DFT results

- Hf2PdSb3 (space group P-4m2), (100) surface, ending in HfSb2 over HfPdSb: DFT-r2SCAN electron work function 4.39 eV
- CaCuSn$_3$ (001) surface (space group Cmmm), a half layer of CaSn termination above CuSn$_2$: DFT-r2SCAN electron work function 3.80 eV
- Sc$_2$PtZn (111) surface (space group Fm-3m), a half layer of Zn termination above Sc: DFT-r2SCAN electron work function 3.41 eV
- VFe$_4$AlSi$_2$ (10-11) surface (space group R-3m), Al termination above Fe: DFT-r2SCAN electron work function 3.94 eV